Simulation summary

cubic PtWTi2 [Fm-3m, cubic], on the lattice of Ti2WCu by DFT-PBEsol → intrinsic resistivity at 300 K 12 μΩ cm
BaSrGeSe4 [Pm] by DFT-r2SCAN → mean nearest-neighbour (NN) distance of barium for a coordination number of 11 3.562 Å, mean nearest-neighbour (NN) distance of strontium for a coordination number of 11 3.542 Å
trigonal TiHfSe2Te2 [P-3m1, trigonal] by rVV10 → electronic DOS in a window of about ±0.2 eV centered on the Fermi energy 0.518 states/eV per atom
HfAu4Zn [Cmmm] by rMS-RPBEl → formation energy per atom -0.5 eV per atom